- Mo(110)/bcc-Ta(110) (coincidence interface, interfacial solute: V), area per solute 0.63 nm², surface cell ratio 9:8, relative rotation 19.5°, residual Ta strain 1.1% / 1.1%: r2SCAN (remark: this method missed its lab check; an idealized interface, with no sites tried inside the Ta; an atom of the conductor has entered the other material) solute-induced change in the work of separation per solute atom in the Rice-Wang model, solute on the Ta side after fracture (negative = embrittling) 0.99 eV, ΔW<sub>sep</sub> (solute on the Ta fracture surface) 0.25 J/m^2
- magnesium impurity at the (11-23)[1-100] symmetric tilt boundary in hexagonal close-packed ruthenium, 1 solute atom per 0.83 nm²: PBEsol (remark: only its sign in r2SCAN was checked against measurements) Rice-Wang ΔW<sub>sep</sub> per solute, most favorable free-surface site on either side of the fracture (< 0 embrittling) -1.34 eV
- interstitial N at the coincidence interface of Si-terminated CoSi2(111) with Si-terminated 3C-SiC(111), one solute atom per 1.10 nm², matched at 9:13 surface cells, rotated by 13.9°, SiC strained by 1.5% and 1.5%: r2SCAN (remark: this method missed its lab check; an idealized interface, with no sites tried inside the SiC) ΔW<sub>sep</sub> per solute atom (Rice-Wang), solute on the CoSi<sub>2</sub> fracture surface, negative for embrittlement 0.56 eV, change in work of separation per unit area, solute on the CoSi<sub>2</sub> fracture surface 0.08 J/m^2
- Bi solute atom at the [1-10]-axis Σ3 symmetric tilt CSL boundary on the (111) plane of bcc Mo, 1 solute atom per 0.69 nm²: PBEsol (remark: only its sign in r2SCAN was checked against measurements) Rice-Wang ΔW<sub>sep</sub> per solute, most favorable free-surface site on either side of the fracture (< 0 embrittling) -2.75 eV